We ran HSE06 on SrNb6O16 in Amm2 and found that its mean atomic volume is 12.8 A^3/atom.